{"compound": "ordered In₀.₅Al₀.₅As₀.₂₅Sb₀.₇₅", "space_group": "P1", "method": "HSE12s", "conduction-band effective mass [m₀]": 0.08}